Calculated properties

Within HSE06, Rb2NaRhCl6 in P-3m1 is found to have a calculated band gap of 3.41 eV.
Within HSE06, Na2LaNdSe4 in P2/m (remark: 4f levels left out) is found to have a calculated band gap of 2.64 eV.